Simulation summary

At the r2SCAN+rVV10 level, Ba2Ca2BiPO (space group I4mm) (at 600 K) shows a lattice thermal conductivity (κl) along [100] of 1.7 W/m·K, a κph ∥ b of 1.7 W/m·K and a c-axis lattice thermal conductivity of 0.73 W/m·K.

At the r2SCAN meta-GGA level, SrLiPO₄ (space group #169) (temp. 300 K) shows a median free path of the heat carriers of 22 nm, a median vg of heat-carrying phonons of 3.1 km s⁻¹ and a median phonon scattering time for heat-carrying modes of 7.8 ps.

At the r2SCAN meta-GGA level, Ca₂Se₃O₈ (space group #2) (temp. 600 K) shows a lattice thermal conductivity (κl) along [100] of 1.1 W/m·K, a κph ∥ b of 0.74 W/m·K and a c-axis lattice thermal conductivity of 0.99 W/m·K.

According to HSE06 + SOC, ScYN₂ (space group #123) has a ratio of a-axis electrical conductivity to relaxation time at 600 K without doping of 0.00069 ×10¹⁸ per Ω m s, a ratio of a-axis electrical conductivity to relaxation time at 900 K without doping of 0.030 ×10¹⁸ per Ω m s, an undoped electrical conductivity over relaxation time along the c axis at 600 K of 0.00072 ×10¹⁸ per Ω m s and an undoped electrical conductivity over relaxation time along the c axis at 900 K of 0.032 ×10¹⁸ per Ω m s.